DFT results

Formula, Case, Functional, Remark, Result
a-SiO₂ (4.1 OH/nm²), "etch step (*O)3SiF + HBr(g) → (*O)2SiBrF + *OH (HBr breaking the Si-O back bond), at the Si that starts bonded to F at 1.58, O at 1.60, O at 1.61 and O at 1.63 Å, whose 1.63 Å bond breaks, 1.45 nm² cell", r²SCAN+rVV10, "one patch of a glass that a learned potential made; one site of one small amorphous model; the reference surface relaxed to a lower form; the surface is metastable, as it has a lower form", ZPE correction to Ea (adsorbed state → TS) 0.08 eV; ΔE_ZPE of the transition state vs. separated reactants 0.11 eV; ZPE correction to the reactant adsorption energy 0.03 eV; ZPE correction to the reaction energy (separated reactants → product) 0.12 eV
H:Si(100)-2×1 with both atoms of every dimer singly terminated, "reaction Si-H* + Si(OEt)4 → Si-OEt* + SiH(OEt)3 (ligand's swap with surface hydrogen), 1.18 nm² cell", r²SCAN+rVV10, -, ΔZPE (adsorbed reactants → transition state) 0.01 eV; change in zero-point energy from the separated reactants to the transition state 0.01 eV; zero-point energy correction to the adsorption energy before reaction 0.00 eV; change in zero-point energy from isolated reactants to isolated products 0.01 eV